Within GGA-PBE, ordered Mg0.25Zn0.75S (Pmm2) (+1% biaxial strain in the (001) plane) is found to have a mean electron effective mass of 0.19 m_e.
Within LDA, ordered Hf0.5Zr0.5Cl4 (P2) (+3% biaxial strain in the (001) plane) (remark: doubtful) is found to have a mean electron effective mass of 5.68 m_e.
Li4SrSe2Br2 (P4/mmm) (+1.5% uniaxial strain along [110]) was studied in PW91, where its mean electron effective mass equals 0.43 m_e.
Within GGA-PBE, PtNi2TeO6 (R3) is found to have a mean electron effective mass of 2.48 m_e.
IGZO (R3m) was studied in AM05, where its mean electron effective mass equals 0.19 m_e. As measured, InGaZnO4 (amorphous) has an electron mass of 0.34 m_e.
Within r2SCAN+rVV10, W3MoS4Se4 (Pm) (remark: doubtful) is found to have a mean electron effective mass of 0.61 m_e.
Pb2SnHfO6 (P4/mmm) (on the lattice of Pb2SnTiO6) was studied in GGA-PBE, where its mean electron effective mass equals 0.28 m_e.
A 2D sheet of ordered MoSe0.5S1.5 (-1.6% uniaxial strain along a shortest lattice vector) was studied in GGA-PBEsol (remark: doubtful), where its mean electron effective mass equals 0.64 m_e.
Within GGA-PBE, Y2Sc2GaN5 (I4/mmm) (remark: doubtful: the gap is so narrow that the bands may be inverted) is found to have a mean electron effective mass of 0.20 m_e.
Within GGA-PBEsol, ordered GaP0.5As0.5 (P-4m2) (-0.5% biaxial strain in the (100) plane) is found to have a mean electron effective mass of 0.07 m_e.
Cs2CaH2Cl2 (P4/mmm) was studied in r2SCAN+D3(BJ), where its mean electron effective mass equals 1.15 m_e.
tin carbide (P63mc) (+1.5% uniaxial strain along [1-100]) was studied in WC, where its mean electron effective mass equals 0.08 m_e.